First-principles data

potassium sodium aluminum oxide K2NaAlO3 (C2/m); an estimate of Eu²⁺'s light (r2SCAN+U ΔSCF and a learned potential's force constants, scaled to measurement); estimated Eem(Eu²⁺, 5d → 4f): 1.06 eV